compound	space group	case	theory	remark	result
Ga$_2$In$_2$P$_3$Sb	Pm	-	PET-MAD-S 1.6 (machine-learned potential)	-	polycrystalline shear modulus in the Voigt-Reuss-Hill approximation 32.33 GPa; Hill-averaged Young's modulus 82.49 GPa; VRH Poisson's ratio 0.276; calculated Vickers hardness (empirical relation) 4.881 GPa; isotropic aggregate V$_P$ 4.627 km/s; shear sound speed (polycrystalline) 2.574 km/s
Y3CF5	P-62m	-	rSCAN	-	electron band mass 0.66 m_0
N$_2$NbTi	P4/mmm	same cell size and shape as HfTiN$_2$	DFT (PBEsol)	-	Debye temperature from elastic constants 721.4 K
AgCo5Sn2	Pm	-	DFT-LDA	-	average distance from the Co site to its 12 nearest neighbors 2.620 Å
BaCaHf2O6	I-42m	-	DFT (PBEsol)	-	cell parameter a 5.710 Å; c-axis length 8.298 Å; theoretical density 7.737 g/cm3; avg. NN distance r$_{NN}$ 2.180 Å; shortest center-to-vertex distance in the Hf coordination polyhedron 2.075 Å; longest center-to-vertex distance in the Hf coordination polyhedron 2.080 Å
C$_8$HfSi$_7$	Pm	-	r2SCAN meta-GGA	-	heat of formation -0.25 eV/atom
CdO$_8$W$_2$Zn	P2	-1.6% uniaxial strain parallel to [100]	DFT (PBE)	-	cell volume per atom 12.3 A^3/atom
BrClH$_2$Sr$_2$	P4mm	shear strain of +4.5% between the [110] and [001] directions	HSE06 hybrid DFT	-	theoretical band gap E$_g$ 4.96 eV
CoNiPt$_2$Si$_4$	Pm	-	PET-OMat-S (machine-learned potential)	-	cell volume per atom 13.6 A^3/atom
N$_2$TaW	Imm2	-	DFT-LDA	-	density of electronic states g(E) within roughly 0.2 eV on either side of the Fermi level 0.351 states/eV per atom; average v$_F$ 5.409 10⁵ m/s
AlLa$_2$O$_6$Sc	P4/mmm	-	DFT (PBEsol)	without LO-TO splitting	ω$_{max}$(Γ) 785 cm-1
O$_3$SrZr	I4/mcm	same cell size and shape as BaZrO$_3$	DFT (PBE)	doubtful	m$_h$* (harmonic average over directions) 2.148 m_0